{"compound": "GeZrSi2O8", "space_group": "I-4", "method": "MACE-MPA-0 (machine-learned potential)", "E_f [eV atom⁻¹]": -2.58}
{"compound": "Ge2SbInTe5", "space_group": "P3m1", "system": "+2.4% biaxial strain in (0001), no Poisson relaxation", "method": "rVV10", "electronic density of states near the Fermi level (within about 0.4 eV) [states/eV per atom]": 0.288, "E(ε) − E(0) [meV/atom]": 9.953, "mean in-plane normal stress in the tension-positive convention [GPa]": 2.038}
{"compound": "LaBiAl2O6", "space_group": "P4/nbm", "method": "PBE", "remark": "doubtful: it includes the strain energy of another functional's geometry", "energy relative to the ordered I-42m structure [meV/atom]": 3.687}
{"compound": "Y2O3", "space_group": "P2_1/m", "method": "r²SCAN", "hole eff. mass (directional harmonic avg.) [m₀]": 1.243}